## gaseous Te(SiMe3)2
PBE0-D3(BJ) results
coordination bond length Te-Si, central atom to ligand: 2.511 Å
intrinsic atomic orbital partial charge on the central tellurium: -0.29 e
net atomic charge of the central tellurium atom by Bader partitioning: -1.01 e

## gaseous SiH(OH)⁺, doublet, cation of: hydrido(hydroxo)silicon
ωB97X-D3(BJ) results
net atomic charge of silicon in the Hirshfeld scheme: 0.87 e
Hirshfeld partial charge on the terminal hydrogen bound to the central silicon: 0.06 e
OH group charge (Hirshfeld): 0.07 e
unpaired spin population on silicon from Hirshfeld analysis: 0.72
Hirshfeld spin on the terminal H bound directly to the central Si: 0.17
Hirshfeld Nα − Nβ for the hydroxo ligand: 0.11

## clean (-111)-oriented monoclinic ZrO₂ surface, N atom (bonded to 2 C and Hf, and to Zr of the surface; one of 2 alike) of intact adsorbed HfCp(NMe2)3, adsorption density 0.75 nm⁻²
PBEsol ΔSCF on r²SCAN+rVV10 geometries results
remark: its lab check passed, but had no case like this
N 1s XPS binding energy referred to the vacuum level of the surface before adsorption and calibrated to a single measured peak: 402.98 eV

## hafnium substituted for one titanium atom lying 4.2 Å beneath the aluminum-terminated (110) surface of gamma TiAl, indexed on the four-atom unit cell
r²SCAN+rVV10 on rescaled rev-vdW-DF2 geometries results
remark: the same calculation in rev-vdW-DF2 missed its lab check on pure metals; the slab may have a lower magnetic state
reaction energy ΔE for host + Hf(s) → Hf-substituted host + Ti(s): 0.25 eV

## Pt₅AgSi [P4/mmm], DFT-r2SCAN optimised crystal structure
HSE06 + Boltzmann transport with a constant relaxation time results
remark: the same calculation in r2SCAN missed its lab check on Hall coefficients for a constant mean free path; the mean Hall coefficient's sign depends on the scattering that is assumed; may not be converged
weak-field ordinary Hall coefficient at 295 K with the magnetic field along the a axis: -0.711 ×10⁻¹⁰ m³/C
low-field ordinary Hall coefficient RH at 295 K for B ∥ c: -1.32 ×10⁻¹⁰ m³/C
orientationally averaged weak-field ordinary Hall coefficient at 295 K: -0.913 ×10⁻¹⁰ m³/C

## Si–Nb pair (neutral atoms, isolated), lowest electronic state found, classical scattering, repulsive part of the potential, vs. center-of-mass energy
scalar-relativistic MP2 results
remark: not checked against measurements
transport cross section at 100 eV: 3.78 Å²
transport cross section at 300 eV: 2.26 Å²
transport cross section at 1000 eV: 1.09 Å²
transport cross section at 3000 eV: 0.519 Å²

## ruthenium aluminide [Pm-3m], (5 0 1) facet, unreconstructed, vicinal to Al-ended (100), lowest-energy edge termination in PBEsol at midway chemical potentials, whose least coordinated atom is Al with 6 neighbours, with 0.5 more Al atoms per period than the crystal and its terraces would have
LDA on rescaled PBEsol geometries results
remark: not checked against measurements
surface energy per unit area (chemical potentials midway between the pure elements' limits): 1.70 J m-2

## hydrogenated silicon nitride glass (SiN:H, H atomic fraction 20%) represented by Si₄₄N₆₂H₂₆, one Kr atom, most favorable site in one cell, center to nearest glass atom 2.78 Å before insertion, shortest contact after insertion 2.79 Å for Kr–H
rev-vdW-DF2 on r²SCAN+rVV10 geometries results
remark: not checked against measurements; the glass is a bond-switching model
solution energy E_sol (gas-phase reference, negative = bound): -0.40 eV

## gaseous bis(cyclopentadienyl)magnesium (MgCp2), Mg atom (bonded to 10 C), isolated molecule
r²SCAN on r²SCAN+rVV10 geometries results
Q_Bader of Mg (ground state): 1.65 e
net Bader charge of the core-ionized magnesium atom, core-hole charge included: 2.09 e

## amorphous In-Ga-Zn-O (In:Ga:Zn = 1:3:2), nearest metal to an H on metal at an O vacancy holding two H (charge +2)
r²SCAN ΔSCF results
remark: not checked against measurements; a learned potential made the glass; some sites include a lasting rearrangement of the glass
1σ spread of the Ga 2p core-level binding-energy shift over 6 sites where that atom is Ga: 0.45 eV

## gas-phase reaction SiCl(CH3)3 + cyclo[OSiH2OSiH2] → Si(CH3)3(OSiH2OSiH2Cl), second reactant: a molecular model of a siloxane ring of two Si; surface modeled: silica
ωB97X-D3(BJ) results
product Si-Cl distance for the bond that was broken: 4.20 Å
MBO of the broken Si–Cl bond in the product: 0.00
newly formed Si–O bond distance in the product: 1.66 Å
Mayer bond order (MBO) of the newly formed Si–O bond in the product: 1.03
newly formed Si–Cl bond distance in the product: 2.06 Å
Mayer bond order (MBO) of the newly formed Si–Cl bond in the product: 1.11

## P4mm KNbO₃(001) ferroelectric capacitor with SrO-terminated SrNbO₃(001) top and bottom electrodes in short circuit, 17 cation planes thick, ending in NbO2, cubic perovskite SrNbO3 strained to fit the film, abrupt single-domain model, planes counted from the interface that the polarization points away from
r²SCAN+rVV10 results
remark: not checked against measurements
average atoms-in-molecules (AIM) charge per cation in cation layer 7: 2.83 e
average atoms-in-molecules (AIM) charge per cation in cation layer 8: 0.83 e
average atoms-in-molecules (AIM) charge per cation in cation layer 9: 2.81 e
average atoms-in-molecules (AIM) charge per cation in cation layer 10: 0.83 e
average atoms-in-molecules (AIM) charge per cation in cation layer 11: 2.80 e
average atoms-in-molecules (AIM) charge per cation in cation layer 12: 0.83 e

## wurtzite AlN with Sc on 50% of the cation sites, (0001) film at -1% biaxial strain, one quasi-random Al24Sc24N48 cell, lowest unconstrained path found for polarization reversal in 48 formula units
r²SCAN+rVV10 results
VTS per cation: 23.74 Å³
saddle-point c/a ratio: 1.457
calculated energy gap (at the transition state): 2.50 eV

## gaseous Ga(NH3), name: amminegallium
ωB97X-D3(BJ) results
net atomic charge of gallium in the Hirshfeld scheme: -0.18 e
Hirshfeld charge of the ammine ligand: 0.18 e
unpaired spin population on gallium from Hirshfeld analysis: 0.95
NH3 Hirshfeld spin population: 0.05

## WF6 adsorbed on bare β-Si3N4(0001), coverage 0.67 per nm², reacted: split into WF4 (on N and Si) and 2 × F (on Si), 2 W-F bonds opened
HSE06-D3//r²SCAN+rVV10 results
remark: not checked against measurements; the surface is metastable, as it has a lower form
reaction energy for chemisorption from the gas, with reaction at the surface (negative = exothermic): -6.90 eV

## aqueous cleavage of the Si-Si bond of SiH(OSiH3)(SiH3)-SiH3 (a cluster model of silicon's native oxide) by HF, with 3 extra explicit water molecules and 1 M etchant, via an associative route
ωB97M-V/SMD//B3LYP-D4 results
remark: this method missed its lab check; the change with temperature is unreliable
Δ‡G at 80 °C (greatest increase from the reactants or any preceding local minimum): 96.4 kJ mol⁻¹
base-10 logarithm of the per-bond Eyring rate in s⁻¹ at 80 °C and an etchant concentration of 1 mol L⁻¹: -1.4

## Ta [Im-3m], interstitial N
DFT (r2SCAN) results
remark: not checked against measurements
site energy of N relative to its most favourable site, E_f − E_f,min: 0.00 eV

## H:Si(001)-2×1, gain peak (mostly the Si-H stretch of SiH bonded to three Si) in the infrared difference spectrum (after less before, reacting groups only, field normal to the surface, 20 cm-1 line width) of the step BH3(g) + H* → BH2* + H2(g) (at a surface Ge atom next to Si), cell area 2.4 nm²
r²SCAN+rVV10 results
remark: not checked against measurements; this method's intensities are noisy on Si and Ge, and weak ones by twofold or more; the product may have lower forms
infrared intensity per cell of a single line as high as the gain peak: 10 km/mol

## GeSi3 [P-4m2], F on Ge's site, an ordered alloy
G0W0 from r²SCAN + r²SCAN relaxation energies results
remark: not converged with the cell's size; not checked against measurements
trap level Et − Ev (+1/0): 0.39 eV

## gaseous TaOF2, name: difluorooxotantalum
ωB97M-V//ωB97X-D3(BJ) results
Ta(5d) character of the hole left by vertical ionisation: 58 %
Ta(6s) character of the hole left by vertical ionisation: 37 %
root-mean-square radius of the orbital emptied on vertical ionisation: 1.5 Å

## an isolated pair of neutral Ge and Pt atoms, lowest electronic state found
scalar-relativistic r²SCAN results
highest occupied orbital eigenvalue εH at 0.8 Å: -4.82 eV
highest occupied orbital eigenvalue εH at 0.9 Å: -5.05 eV
highest occupied orbital eigenvalue εH at 1 Å: -4.88 eV
highest occupied orbital eigenvalue εH at 1.1 Å: -4.18 eV
highest occupied orbital eigenvalue εH at 1.2 Å: -4.19 eV
highest occupied orbital eigenvalue εH at 1.3 Å: -4.69 eV

## m-phase HfO₂ (P21/c) with a cerium content of 12.5% of all cations, film constrained in plane to the (001) net of the polar phase, biaxially strained by 0%, own lowest-energy orientation, alloy modeled by one Hf₂₈Ce₄O₆₄ SQS
DFT-PBEsol results
remark: not checked against measurements
orientationally averaged static dielectric constant, clamped cell: 20.1
static permittivity normal to the film at fixed strain, with its long axis along the film's normal and its twofold axis in the film's plane: 17.3
ε∞ (mean): 5.29
ε_min^S (static, smallest principal value): 16.9
intermediate principal clamped static permittivity ε^S: 21.1
highest principal static relative permittivity at constant strain: 22.1

## single W adatom on W(110) at −3% biaxial strain
transition-state theory on PBEsol with r²SCAN+rVV10's prefactor results
remark: not checked against measurements
site-to-site jump frequency per path along the easiest direction at 25 °C: 0.00041 s⁻¹
site-to-site jump frequency per path along the easiest direction at 100 °C: 0.57 s⁻¹
site-to-site jump frequency per path along the easiest direction at 250 °C: 2100 s⁻¹
site-to-site jump frequency per path along the easiest direction at 400 °C: 210000 s⁻¹

## dimolybdenum nitride [I4₁/amd], Si_N
DFT (r2SCAN) results
Bader charge on Si: -0.31 e
μ(Si): 0.0 μB
defect relaxation volume: 12.8 Å³
nearest Si–Mo separation: 2.27 Å
nearest Si–N separation: 2.85 Å